First-principles data

When Ga3AlIn2Sb6 (space group Cm) is calculated with rev-vdW-DF2 (remark: doubtful: it includes the strain energy of another functional's geometry), the GaAlSb2–GaInSb2 mixing energy (Cm endmembers as reference) is 1.386 meV per atom.